First-principles data

DFT-PBE gives orthorhombic MoSi₂C₃ (No. 44) (-1.5% uniaxial strain along [100]) a largest Si–ligand distance in the first coordination shell of 1.902 Å and an average strain perpendicular to the loading direction of 0.304 %.
DFT-PBEsol predicts that cubic Cu₃S₄ (No. 227) has a density of states within about 0.4 eV of the Fermi energy of 0.773 states/eV per atom.